| Formula | System | Method | Remark | Result |
|---|---|---|---|---|
| F-43m AlP containing 3.8×10²⁰ cm⁻³ of S_P defects (1.56% of P sites) | non-SOC calculation, ordered array of neutral impurities, host at its undoped r2SCAN lattice constants | HSE06 on r2SCAN geometries | not checked against measurements | number of free electrons donated by each dopant atom 1; calculated energy gap of the pure host crystal 2.286 eV |
| zinc-blende Si<sub>0.5</sub>Ge<sub>0.5</sub> | Mn at the Si position (MnSi), an ordered alloy, charge 0, spin 3/2, about C3v symmetry, nucleus: Si with 4 Ge at 2.38 to 2.40 Å, 3.92 Å from the atom with the most spin, mean of 3 alike | PBEsol on HSE06 geometries | may be spin-contaminated; sensitive to the k-mesh; the isotropic part lacks core polarization | ²⁹Si isotropic hyperfine coupling constant -5.54 MHz; anisotropic ²⁹Si hyperfine constant b (A∥ = a + 2b) -0.30 MHz |
| otherwise clean InN(10-10) surface | reaction C2H5* → H* + C2H4(g) (β-hydride elimination; the group's β H atom goes to a surface N atom that is three or more bonds from its site) at two bonded surface atoms (In-C2H5 and N-H), slab model with a 1.61 nm² lateral cell | transition-state theory on r2SCAN+rVV10 | not checked against measurements | log10(k/s⁻¹) at 400 °C 5.9; log10(k/s⁻¹) at 550 °C 7.3; log10(k/s⁻¹) at 700 °C 8.3 |
| aqueous H<sub>2</sub>SO<sub>5</sub> oxidation of the Si-C bond in a Si(OH)<sub>2</sub>F-CH<sub>3</sub> cluster representing low-k SiCOH | 1 mol dm⁻³ preassociated etchant, 3 further water molecules treated explicitly, oxidation in more than one elementary step | LC-ωPBE-D3(BJ)/SMD//B3LYP-D4 | this method missed its lab check | ΔG‡ at 25 °C (maximum rise in G from the reactants or any prior minimum) 167.1 kJ/mol; common logarithm of the transition-state theory (TST) rate per bond per second with 1 molar pre-associated etchant at 25 °C -16.5 |